Simulation summary

Calculations on the (102) twin boundary in monoclinic HfO₂ with hybrid DFT (HSE06) (remark: not checked against measurements) yield a GBE (grain boundary energy) of 1.008 J/m².

With HSE06 on r2SCAN geometries, we obtain for an O atom (bonded to 1 In and 2 Zn; 3.56 Å from the defect) at interstitial H (charge -1; as a hydroxyl; nearest metals Zn at 2.4 Å, Zn at 2.4 Å, Zn at 2.5 Å, In at 2.7 Å and In at 3.0 Å) in amorphous In-Zn oxide (In:Zn = 1:1) (remark: such values missed their lab check; a learned potential made the glass; it may ionize in a larger cell; metals trap two of the electrons, and in HSE06 such forms are almost never as stable as charge +1) an electric quadrupole coupling constant C_Q of the O-17 nucleus of 4.30 MHz.

Calculations on Cu substituting for Al at the coincidence interface of Al-terminated θ-CuAl2(001) with two sheets of graphene (one antisite atom per 1.08 nm², matched at 3:20 surface cells, rotated by 15°, graphene strained by 3.5% and -0.4%) with r2SCAN+rVV10 (remark: not checked against measurements; an idealized interface, with no sites tried inside the graphene) yield a ΔE_seg (free surface) for an antisite atom moving from a bulk CuAl₂ substitutional site onto the CuAl₂ fracture surface, negative if bound of -0.16 eV.

With DFT-PBEsol, we obtain for Rh_4 on graphene (unreacted with the surface) (remark: the same calculation in r2SCAN+rVV10 missed its lab check) an energy of the heaped or upright form less the flat-lying form of -0.72 eV.

With rev-vdW-DF2, we obtain for the band of the antisymmetric Si-H stretch of SiH2 bonded to Ge and Si (one mode per cell) at the reacting site after the step Si2H6(g) → Si2H5* + H* (at the two atoms of one dimer (bare Si and bare Ge)) on H/Si(001)-(2×1) (fully covered apart from the reacting sites) (2.4 nm² cell) (remark: the product may have lower forms) a d_avg of the bonds involved in the stretching mode of 1.499 angstrom.

Calculations on an unsupported (101̄0) film with a thickness of 0.7 nm, made of ruthenium (Ru) (No. 194) (6 atomic layers, both faces Ru-terminated and cut 0.78 Å above the next layer) with DFT (r2SCAN) (remark: magnetic here, unlike the bulk, perhaps spuriously; functionals differ widely on its moments) yield a N(E_F) of 1.09 states/(eV atom).

With r2SCAN+rVV10//PBE0-D3(BJ), we obtain for the gas-phase reaction Al(C2H5)2(CH3) → Al(C2H5)2 + CH3 (remark: not checked against measurements) a reaction enthalpy Δ_rH at T = 298 K of 319.6 kJ/mol.

With harmonic transition-state theory on RPBE//rev-vdW-DF2, we obtain for the reaction HBr* → Br* + H* on Si-terminated C54-TiSi2(111) precovered with 18.4 Si per nm² (1.36 nm² cell) (remark: the surface itself rearranges; the layer rearranges into a lower form than its reference; the layer is metastable; a lower path, on which other bonds change too, may exist) a log10 of the fraction of gas-phase collisions with the surface that lead to reaction at 300 °C of -2.5.

With r2SCAN with HSE06 band edges, we obtain for As at the O position in rhombohedral barium titanate (in the growth that favours it most, with chemical potentials relative to the elements of -0.18 eV for As and -4.18 eV for O) (remark: an unsure finite-size correction; not checked against measurements) a charge-state +5 formation energy (E_F at the VB maximum) of -6.36 eV.

With r2SCAN+rVV10 on rev-vdW-DF2 geometries, we obtain for one Y atom on suspended single-layer 1H-TaS₂ with two vertically aligned S vacancies, one per face (remark: this method missed its lab check; noisy, as this method makes the sheet falsely magnetic) a saddle-point energy for permeation relative to the free atom of -3.89 eV and an energy of the penetration transition state referenced to the adatom on the pristine sheet of 2.63 eV.

Calculations on the removal of one surface atom as GeF3(g) on clean p(2×2)-reconstructed Ge(100) surface with asymmetric (buckled) dimers after uptake of 15.6 F atoms/nm² (1.28 nm² cell) with RPBE//r2SCAN+rVV10 (remark: not checked against measurements; a rebuilt layer, which a real surface needn't reach; an upper bound) yield a ΔE_rem (minimum over sites found, any ligands supplied by the surface) of 1.36 eV.

With binary-encounter-Bethe (BEB) theory on Hartree-Fock orbitals with an ωB97M-V threshold, we obtain for gaseous SiH2(C2H4) (name: (ethylene)dihydridosilicon) (remark: not checked against measurements) a k_ion (Maxwellian electrons, k_BT = 2 eV) of 3.1e-16 m³/s, a k_ion (Maxwellian electrons, k_BT = 3 eV) of 2.3e-15 m³/s, a k_ion (Maxwellian electrons, k_BT = 5 eV) of 1.4e-14 m³/s and a k_ion (Maxwellian electrons, k_BT = 10 eV) of 6.9e-14 m³/s.